ordered Sn0.5Ge0.5Te (space group C2/m), R-3m configuration by MACE-MPA-0 (machine-learned potential) => mean atomic volume 30 Å³ per atom
Fe2Co2Pd3Ni (space group P2/m), (001)-plane biaxial strain: +0.8% by EAM (force field) => mean atomic volume 13 Å³ per atom
Ca2GaSi (space group Amm2) by rev-vdW-DF2 => mean atomic volume 25 Å³ per atom
Cd2Zn6S7Se (space group P3m1), +1.6% biaxial strain in the (0001) plane by PET-OMAD-S (machine-learned potential) => mean atomic volume 21 Å³ per atom
MgZn3S3Se (space group R3m) by PET-OMAD-S (machine-learned potential) => mean atomic volume 21 Å³ per atom
CaMgCl4 (space group C2/m), -1% [010] uniaxial strain by PBE+D3 => mean atomic volume 25 Å³ per atom
BaSb2 (space group P2_1/m) by DFT (PBEsol) => mean atomic volume 34 Å³ per atom
Sc2AlBN4 (space group P3m1), 8 GPa by DFT (PBEsol) => mean atomic volume 11 Å³ per atom